DFT results

At the r2SCAN level, BaMg9Al3 [C2/m, No. 12] shows a L* of 91, a CIE a* of 0.00, a color parameter b* of 0.00 and a chroma C* of 0.00.

At the r2SCAN level, Sr3Ni4Cu4 [I-43m, No. 217] shows a L* of 79, a CIE a* of 3, a color parameter b* of -1 and a chroma C* of 3.

According to r2SCAN, Heusler TbPd2Sn has a L* of 76, a CIE a* of -5, a color parameter b* of 29 and a chroma C* of 29.

At the r2SCAN level, CuAlOSe [P4/nmm] shows a L* of 68, a CIE a* of 1, a color parameter b* of -4 and a chroma C* of 4.

At the r2SCAN level, LaPdAl2 [Cmcm] shows a L* of 77, a CIE a* of 0.00, a color parameter b* of 3 and a chroma C* of 3.

According to r2SCAN, beta-YbAlB4 has a L* of 73, a CIE a* of 1, a color parameter b* of 8 and a chroma C* of 8.

According to r2SCAN, Ta6NiSn2 [P-62m, No. 189] has a L* of 78, a CIE a* of -2, a color parameter b* of 2 and a chroma C* of 3.

According to r2SCAN+rVV10, NH4Te2 [I-42m, No. 121] has a L* of 86, a CIE a* of 0.00, a color parameter b* of 0.00 and a chroma C* of 0.00.

At the r2SCAN level, VMo2 [I4/mmm, No. 139] shows a L* of 81, a CIE a* of -2, a color parameter b* of 0.00 and a chroma C* of 2.

According to r2SCAN, Er6Cu16Al7 [Fm-3m, No. 225] has a L* of 80, a CIE a* of 3, a color parameter b* of 6 and a chroma C* of 7.

According to r2SCAN, Sr2PdZnAl6 [R-3, No. 148] has a L* of 81, a CIE a* of 1, a color parameter b* of 0.00 and a chroma C* of 1.

At the r2SCAN level, ZrMnCoP2 [I-4m2] shows a L* of 73, a CIE a* of 0.00, a color parameter b* of 2 and a chroma C* of 2.

According to r2SCAN+rVV10, Ag3HfS4 [P-43m, No. 215] has a L* of 43, a CIE a* of -4, a color parameter b* of -10 and a chroma C* of 10.

At the r2SCAN level, RuPt2 [Immm, No. 71] shows a L* of 89, a CIE a* of 0.00, a color parameter b* of 0.00 and a chroma C* of 1.

According to r2SCAN, Zr2IrPd [P21/m] has a L* of 77, a CIE a* of 0.00, a color parameter b* of 3 and a chroma C* of 3.

According to r2SCAN, Sc2Rh5SnGe2 [P4/mbm, No. 127] has a L* of 76, a CIE a* of 2, a color parameter b* of 4 and a chroma C* of 5.